DFT results

## bare Mo(110), surface Mo atom (bonded to 10 Mo, and to S of the adsorbate; level with the adsorbate-free surface's top heavy atom; one of 3 alike) beside reacted H2S (split into S (on Mo) and 2 × H (on Mo)), coverage 0.89 per nm²
RPBE ΔSCF on r2SCAN+rVV10 geometries results
remark: other products may be lower
Fermi-referenced Mo 3d5/2 XPS binding energy calibrated to a single measured peak: 227.79 eV
molybdenum 3d5/2 core-electron binding energy shift (ΔCEBE) from the same level in the substrate: -0.10 eV